Task: estimate the DFT-PBEsol result for the (0001) surface of hcp Fe in P63/mmc (3.8 Å film) (remark: doubtful).
Answer: near-Fermi-level density of states (DOS, window half-width ≈ 0.2 eV) 1.915 states/eV per atom

Q: What does RPBE give for the (0001) facet of Mn3Sn in P63/mmc (4.2 Å slab)?
A: The near-Fermi-level density of states (DOS, window half-width ≈ 0.2 eV) is 1.187 states/eV per atom, the near-E_F spin polarization is 10.54 % and the highest spin moment of any atom is 3.114 μB.

Task: estimate the r²SCAN+rVV10 result for the (100) facet of Nb3B2 in P4/mbm (12.4 Å slab).
Answer: near-Fermi-level density of states (DOS, window half-width ≈ 0.2 eV) 0.458 states/eV per atom

Q: What does revPBE give for the (0001) surface of 4H-Ag in P63/mmc (11.7 Å film)?
A: The near-Fermi-level density of states (DOS, window half-width ≈ 0.2 eV) is 0.281 states/eV per atom.

Task: estimate the rVV10 result for a sheet of vulcanite CuTe in Pmmn (2 layers).
Answer: near-Fermi-level density of states (DOS, window half-width ≈ 0.2 eV) 0.410 states/eV per atom

Task: estimate the DFT-PBEsol result for a (311) film of Pd (about 10 Å thick, with Co for the outermost Pd).
Answer: near-Fermi-level density of states (DOS, window half-width ≈ 0.2 eV) 1.494 states/eV per atom, near-E_F spin polarization -62.15 % and highest spin moment of any atom 2.190 μB

Task: estimate the DFT-PBEsol result for the (11-20) surface of WC-type TaC in P-6m2 (6.0 Å film).
Answer: near-Fermi-level density of states (DOS, window half-width ≈ 0.2 eV) 0.497 states/eV per atom

Task: estimate the revPBE+SOC result for the (0001) facet of Pt2Si3 in P63/mmc (12.1 Å slab).
Answer: near-Fermi-level density of states (DOS, window half-width ≈ 0.2 eV) 0.311 states/eV per atom

Task: estimate the rev-vdW-DF2 result for ordered Sn0.5Ge0.5 in F-43m (remark: doubtful).
Answer: near-Fermi-level density of states (DOS, window half-width ≈ 0.2 eV) 0.067 states/eV per atom

Task: estimate the AM05 result for the (001) surface of MgAl4 in C2/m (18.7 Å film).
Answer: near-Fermi-level density of states (DOS, window half-width ≈ 0.2 eV) 0.429 states/eV per atom

Task: estimate the DFT (LDA) result for the (110) facet of CuSnP2 in I-42d (7.9 Å slab).
Answer: near-Fermi-level density of states (DOS, window half-width ≈ 0.2 eV) 0.474 states/eV per atom

Q: What does DFT (LDA) give for TiAl4 in C2/m?
A: The near-Fermi-level density of states (DOS, window half-width ≈ 0.2 eV) is 0.514 states/eV per atom.